Simulation summary

When Pt (001) on a X2 oxyorthosilicate-type Y2SiO5 (−111) substrate is calculated with r2SCAN+rVV10 (remark: this method failed a lab check: a work of adhesion's change between two substrates), the work of interfacial separation per unit area is 1.59 J m⁻², the metal–substrate work of adhesion Wa (not exceeding 2σ_metal) is 1.59 J m⁻² and the equilibrium contact angle is 111 deg.